First-principles data

a 5-atom Ni cluster on monolayer 1T-PtSe2 by r²SCAN+rVV10 (remark: this method missed its lab check; reactions weren't searched for, so a lower one may exist) => relative energy of the surface-bond-cleaving geometry versus the lowest-lying intact geometry -5.32 eV
Zn_4 on Ru(0001) with 1 ML of H in fcc hollows by r²SCAN+rVV10 (remark: this method missed its lab check; reactions weren't searched for, so a lower one may exist) => relative energy of the surface-bond-cleaving geometry versus the lowest-lying intact geometry 0.08 eV
a 3-atom Ru cluster on β-Si3N4(10-10) with 4.5 NH2 and 4.5 NH per nm² by r²SCAN+rVV10 (remark: this method missed its lab check; reactions weren't searched for, so a lower one may exist) => relative energy of the surface-bond-cleaving geometry versus the lowest-lying intact geometry -1.20 eV
RuO2(110)-supported Mn_6 cluster (bare support) by GGA-PBEsol (remark: the slab's magnetism may be an artefact; the same calculation in r2SCAN+rVV10 missed its lab check; reactions weren't searched for, so a lower one may exist) => relative energy of the surface-bond-cleaving geometry versus the lowest-lying intact geometry -1.19 eV